1. pair of bare Rh(111) and, as its reference, amorphous HfO2 with 6.7 OH/nm², initial uptake of MoO2Cl2 with no inhibitor, P_prec = 10 Pa: transition-state theory on rev-vdW-DF2//r²SCAN+rVV10 (no better than guessing on published processes) (remark: this method missed its lab check on sticking probabilities; first steps on ideal surfaces, not a film's selectivity; one patch of a glass that a learned potential made; this approach missed its lab check on selectivity; uptake on Rh(111) may be too high) log10 of the uptake rate on Rh(111) over that on HfO2 (250 °C) 0.0, log10 of the uptake rate on Rh(111) over that on HfO2 (400 °C) 0.0